DFT results

[r2SCAN] RbNaLiTlF6 (C2/c): average volume per atom = 15.2 A^3/atom
[r2SCAN] H2 K7 La5 O10 (R3̄m, #166): magnetic moment = 0.00 Bohr magnetons per atom
[r2SCAN] Al1 Cu1 Ga1 (R3̄m, #166): magnetic moment = 0.00 Bohr magnetons per atom
[r2SCAN] Al2 Ge1 Hf1 (001) (I4/mmm, #139): surface energy γ = 1.28 J/m²